Calculated properties

## Cr3Si-type Nb$_{3}$Rh, point defect Hf$_{\mathrm{Nb}}$, 1/24 substitution
HSE06 results
remark: doubtful: it includes the strain energy of another functional's geometry
energy of substitution: -0.06 eV

## NbMo (Fd$\bar{3}$m, cubic), (111) slab, film thickness 11.1 Å
r²SCAN results
surface energy σ: 3.00 J/m^2